Formula	Case	Functional	Remark	Result
amorphous SiO$_2$ (4.1 OH/nm²)	etch step (*O)SiF3 + H2O(g) → *OH + SiF3(OH)(g) (H2O breaking the last Si-O back bond; once the site has reacted with 2 HF), Si site with initial d(Si–F) = 1.56, 1.57, 1.57 Å and d(Si–O) = 1.60 Å, 1.45 nm² supercell	RPBE//r²SCAN+rVV10	r2SCAN+rVV10 missed its lab check on barriers; one patch of a glass that a learned potential made; one site of one small amorphous model; the surface is metastable, as it has a lower form	activation energy E$_a$, referenced to the adsorbed state 1.16 eV; transition state energy with respect to the separated reactants 1.14 eV; reverse activation energy from the adsorbed products 1.15 eV
Si(111):H (1 H per top Si)	etch step (*Si)Ge(OH)3 + HCl(g) → *SiH + GeCl(OH)3(g) (HCl breaking the last Ge-Si back bond), 1.15 nm² supercell	r²SCAN+rVV10	this method missed its lab check on barriers	forward barrier from the adsorbed state 1.64 eV; TS energy relative to isolated reactants 1.18 eV; reverse activation energy relative to the adsorbed products 1.59 eV
bare Cu(111)	reaction SiMe3Cl → SiMe3* + Cl* (SiMe3Cl = chlorotrimethylsilane), 0.88 nm² cell	rev-vdW-DF2//r²SCAN+rVV10	r2SCAN+rVV10 missed its lab check on barriers	activation energy E$_a$ referenced to the adsorbed state 1.01 eV; E$_{TS}$ relative to the separated reactants 0.59 eV
amorphous Ta2O5 with 4.7 OH per nm²	reaction O-H* + MoO2Cl2 → O-MoO2Cl* + HCl, 1.27 nm² cell	optB88-vdW//r²SCAN+rVV10	r2SCAN+rVV10 missed its lab check on barriers; a higher saddle may lie on the way; a lower path may exist; a proton moves first, over the path's highest saddle; includes a surface proton's move; one patch of a glass that a learned potential made; other bonds change too; the slab has a lower form	activation energy E$_a$ referenced to the adsorbed state 0.41 eV